acid hydrolysis of the Si–N bond in the silicon nitride cluster model Si(OH)$_{3}$-NH$_{2}$ by H$_{3}$O⁺ in aqueous solution, microsolvated by 3 extra waters, 1 mol/L etchant, associative route; ωB97M-V/SMD//B3LYP-D4 (remark: this method missed its lab check; ωB97M-V's Si-N barriers are far below those from measured etch rates); maximum Gibbs energy rise from the reactants or any minimum to a later transition state at 25 °C: 29.0 kJ/mol; log10 of the Eyring rate constant per bond (s⁻¹) at 25 °C and 1 M etchant: 7.7; base-10 logarithm of the second-order rate constant per bond in L/(mol·s) from the Eyring equation at 25 °C and infinite dilution: 9.9
Si–Si bond cleavage in the silicon cluster model SiH(SiH$_{3}$)$_{2}$-SiH$_{3}$ by HF with HCl in aqueous solution, explicit solvation by 3 extra waters, 1 molar etchant in preassociated form, direct channel, not via an adduct; PBE0-D3(BJ)/SMD//B3LYP-D4 (remark: this method missed its lab check); maximum Gibbs energy rise from the reactants or any minimum to a later transition state at 25 °C: 133.8 kJ/mol; log10 of the per-bond transition state theory rate in s⁻¹ at 25 °C with 1 M preformed etchant complex: -10.7
oxidation by aqueous HO$_{2}$⁻ of the Si-Si bond at a (100)-like SiH(OH)-Si edge site of the H-terminated Si10 cage model of silicon, stepwise oxidative pathway, 1 M etchant, 3 added explicit waters; LC-ωPBE-D3(BJ)/SMD//B3LYP-D4 (remark: this method missed its lab check); maximum Gibbs energy rise from the reactants or any minimum to a later transition state at 25 °C: 47.8 kJ/mol; log10 of the Eyring rate constant per bond (s⁻¹) at 25 °C and 1 M etchant: 4.4
aqueous cleavage of the Si-C bond of Si(OH)3-CH=CH2 (a cluster model of a low-k film, as made or after a plasma) by F⁻, microsolvated by 3 extra waters, 1 mol/L etchant, associative route; LC-ωPBE-D3(BJ)/SMD//B3LYP-D4 (remark: this method missed its lab check); maximum Gibbs energy rise from the reactants or any minimum to a later transition state at 25 °C: 157.8 kJ/mol; log10 of the Eyring rate constant per bond (s⁻¹) at 25 °C and 1 M etchant: -14.8
hydrolytic cleavage of the silicon–oxygen bond of the SiO$_{2}$ model compound Si(OSiH$_{3}$)$_{3}$-OH by H2O in an aqueous medium, neat H₂O, associative path, 3 added explicit H₂O; LC-ωPBE-D3(BJ)/SMD//B3LYP-D4 (remark: this method missed its lab check); maximum Gibbs energy rise from the reactants or any minimum to a later transition state at 25 °C: 81.0 kJ/mol; decadic logarithm of the Eyring–Polanyi rate per bond in s⁻¹ at 25 °C in neat water: -1.4
acid hydrolysis reaction [BF$_{3}$–F]⁻(aq) + H$_{3}$O⁺(aq) (B–F cleavage), explicit solvation by 3 extra waters, 1 molar etchant, direct channel, not via an adduct; ωB97M-V/SMD//B3LYP-D4 (remark: this method missed its lab check); maximum Gibbs energy rise from the reactants or any minimum to a later transition state at 25 °C: 119.3 kJ/mol; log10 of the Eyring rate constant per bond (s⁻¹) at 25 °C and 1 M etchant: -8.1; base-10 logarithm of the second-order rate constant per bond in L/(mol·s) from the Eyring equation at 25 °C and infinite dilution: -8.1
breaking of the silicon-silicon bond in SiH$_{2}$(SiH$_{3}$)-SiH$_{3}$ (a molecular model of silicon) by the F⁻ ion in water, 1 further explicit water, etchant at 1 mol/L, associative path; ωB97M-V/C-PCM//B3LYP-D4 (remark: this method missed its lab check; rough, as its top isn't a saddle; with so few waters the separated reactants lie too high, so the etchant seems too reactive); maximum Gibbs energy rise from the reactants or any minimum to a later transition state at 25 °C: 55.0 kJ/mol; log10 of the Eyring rate constant per bond (s⁻¹) at 25 °C and 1 M etchant: 3.2
the aqueous oxidation of the Si-Si bond of SiH3-SiH3 (a cluster model of silicon) by HO2⁻, 3 further explicit waters, etchant at 1 mol/L, multistep oxidation; DLPNO-CCSD(T)/CBS//B3LYP-D4 plus ωB97M-V/SMD solvation (remark: this method missed its lab check); maximum Gibbs energy rise from the reactants or any minimum to a later transition state at 25 °C: 43.7 kJ/mol; log10 of the Eyring rate constant per bond (s⁻¹) at 25 °C and 1 M etchant: 5.1